HISS gives Ga7CdMg (Imm2) an electronic DOS in a window of about ±0.4 eV centered on the Fermi energy of 0.310 states/eV per atom and a mixing energy relative to MgCd8 and MgGa8 in the I4/mmm structure of 12.02 meV/atom. EAM (force field) gives AlWMo4 (C2/m) a transverse sound velocity vt of the polycrystalline aggregate of 3.066 km s⁻¹ and a Debye temperature (elastic) of 405.1 K. DFT-LDA gives the (100) facet of stannite CdAg2GeSe4 (11.7 Å thick film) an electron affinity χ of 5.20 eV. PBEsol+SOC gives a neutral Be vacancy in BeO (Pm-3n) (48-atom cell) a total spin moment per cell of 2 μ_B, a largest on-site spin moment of 0.350 μ_B and a magnitude of the largest atomic orbital magnetic moment of 0.001 μ_B. DFT-LDA predicts that a Cu-on-Pt substitution in Pt2RuNb (P4/mmm) (dopant: Cu, 25%) has an electronic DOS in a window of about ±0.4 eV centered on the Fermi energy of 0.428 states/eV per atom. DFT (r2SCAN) predicts that a neutral vacant vanadium site (site 4 of 5) in MoV11 (Immm) (24-atom host supercell) has an electronic DOS in a window of about ±0.4 eV centered on the Fermi energy of 1.429 states/eV per atom. WC predicts that a (100) film of Ba2OHI (about 12 Å thick (on the ordered crystal's own axes), with Sr for the outermost Ba) has a valence band maximum below the vacuum level of 4.68 eV. HSE12s gives the (010) facet of AlZn5Cu6 (Cmmm) (6.3 Å thick film) a calculated energy gap of 0.00 eV. DFT (r2SCAN) gives SnAuYCa (F-43m) a lattice parameter a of 7.404 Å. rev-vdW-DF2 predicts that the (101) facet of Fe5Ta4Sc (P4/mmm) (8.9 Å thick film) (remark: doubtful: it includes the strain energy of another functional's geometry) has a surface formation energy of 3.12 J/m². HSE12 predicts that Ba3SiO5 (I4/mcm) has a calculated largest gap near EF of 5.425 eV and a calculated HOMO-LUMO gap of 5.425 eV. HSE12s gives SrInAlGe2 (P3m1) a calculated energy gap of 0.00 eV.